Computed values

Crystal & Symmetry & Case & Theory & Remark & Result \\
\hline
SnSi9C2 & Cm & neutral C vacancy (next to 4 Si), 36-atom cell, from the pure elements & DFT (PBE) & doubtful: it includes the strain energy of another functional's geometry & defect formation enthalpy ΔHf 0.58 eV \\
Ni2Ge & Pnma & (010) surface, 3.8 Å film & DFT-LDA & - & vacuum work function 5.02 eV \\
LuTiN2 & P4/mmm & (110) facet, 8.9 Å thin film & MACE-MPA-0 (machine-learned potential) & - & surface energy σ 1.05 J m⁻² \\
chalcopyrite-type zinc germanium diphosphide & - & neutral zinc antisite on the germanium site (ZnGe), 32 atoms per supercell, pure elements as reference & DFT-LDA & doubtful: it includes the strain energy of another functional's geometry & defect formation enthalpy ΔHf 1.02 eV \\
TiNbC2 & R-3m & (10-10) surface, 5.4 Å film & r2SCAN meta-GGA & - & vacuum work function 4.06 eV \\
InBiGaAlSb4 & I-4 & (100) surface, 12.8 Å film & r2SCAN meta-GGA & - & IP 5.06 eV \\
In3GaC6N12 & R3 & - & PBE+D4 & doubtful: it includes the strain energy of another functional's geometry & heat of formation 0.00 eV per atom \\
2H-gallium(III) antimonide & - & (11-20) facet, 12.9 Å thin film & DFT-LDA & doubtful: it includes the strain energy of another functional's geometry & surface energy σ 0.58 J m⁻² \\
ZrMo2N3 & P6322 & - & PET-OMAD-S (machine-learned potential) & - & volume per atom 10.5 Å^3/atom \\
Ga3Al2As5 & R3m & (11-20) facet, 8.1 Å thin film & DFT (PBE) & - & avg. NN distance rNN 2.471 Å; slab thickness d between the centres of the outermost atoms 6.647 Å; smallest interatomic separation 2.450 Å \\
In3NP2 & P3m1 & - & r2SCAN meta-GGA & - & volume per atom 22.2 Å^3/atom \\
RuNiSi4 & P4/mmm & (101) facet, 12.8 Å thin film & PET-MAD-S 1.6 (machine-learned potential) & - & surface energy σ 1.06 J m⁻² \\
Ba2HfZrO6 & P4/mmm & neutral vacancy on the oxygen sublattice (VO) (next to 1 Hf and 1 Zr), 30 atoms per supercell, pure elements as reference & DFT (PBEsol) & doubtful: it includes the strain energy of another functional's geometry & defect formation enthalpy ΔHf 6.74 eV \\
ZrVS4 & P2/m & - & PBE+D3(BJ) & - & lattice parameter a 5.558 Å; b 3.418 Å; cell length c 5.940 Å; calculated density 3.979 g/cc; avg. NN distance rNN 2.414 Å; average distance between Zr and its 6 nearest neighbours 2.525 Å \\
carborundum & I-4m2 & neutral interstitial oxygen (O_i), (001) biaxial strain ε = +1%, 32-atom cell, Si-rich limit & DFT (PBE) & - & defect formation enthalpy ΔHf 1.16 eV \\
IrRh2Sn & I4/mmm & - & PET-MAD-S 1.6 (machine-learned potential) & - & C44 109.2 GPa; ν_VRH 0.317; isotropic aggregate VP 4.877 km s⁻¹; aggregate shear-wave velocity VS 2.526 km s⁻¹; elastic-constant Debye temperature TD 340.5 K \\